Computed values

1. trinickel silicide [Pm-3m, No. 221], Ta interstitial: RPBE on r²SCAN geometries (remark: not checked against measurements; a lower, disordered structure isn't counted; it pushes an atom of Ni off its site) dissolution energy of Ta, referenced to bulk Ta 3.44 eV
2. SiO2 on Si(001), O atom (bonded to 2 Si at 1.64 to 1.66 Å with an angle of 154°; 2.2 Å from the defect's centre; 0.5 Å into the amorphous SiO2 from the interface) at a regular Si-Si bond with added F (charge -1; 0.3 Å into the amorphous SiO2 from the interface) in a stack: DFT-HSE06 (remark: one small model of the interface; the passivant doesn't stay bonded at the defect) ground-state IAO charge of O -0.88 e
3. niobium [Im-3m, No. 229], interstitial nitrogen at a coherent (112) twin boundary, after sliding sideways from the ideal structure: DFT-r2SCAN Bader charge of N at the lowest-energy site in the fault -1.72 e, d_NN(N), lowest-energy fault site 1.999 Å, QTAIM charge of N at a site remote from the fault -1.73 e, N nearest-neighbour distance far from the fault plane 2.012 Å, relaxation volume far from the fault 7.6 Å^3
4. the reaction CCC* → C2* + C* on Al-terminated D023-ZrAl3(110): RPBE//rev-vdW-DF2 (remark: not checked against measurements) reaction energy relative to isolated adsorbed species, without coadsorbate interactions 1.50 eV